DFT results

A hydroxyl's O at interstitial H (charge +1) in amorphous InGaO_x (In/Ga = 1/5) was studied in HSE06 ΔSCF on r2SCAN geometries (remark: a learned potential made the glass; without the cell's charged background, about 0.2 eV higher per unit of positive charge; some sites include a lasting rearrangement of the glass), where its core-level O 1s binding-energy shift (relative to its element's mean in the defect-free film, mean over 32 sites) equals 1.31 eV, its core-level O 1s binding-energy shift (relative to its element's mean in the defect-free film, lowest of 32 sites) equals 0.16 eV, its core-level O 1s binding-energy shift (relative to its element's mean in the defect-free film, highest of 32 sites) equals 2.01 eV, its core-level O 1s binding-energy shift (relative to its element's mean in the defect-free film, mean over the 14 sites where it's bonded to 2 Ga) equals 1.46 eV, its core-level O 1s binding-energy shift (relative to its element's mean in the defect-free film, mean over the 5 sites where it's bonded to 2 In and 1 Ga) equals 1.36 eV and its core-level O 1s binding-energy shift (relative to its element's mean in the defect-free film, mean over the 9 sites where it's bonded to 1 In and 1 Ga) equals 1.01 eV.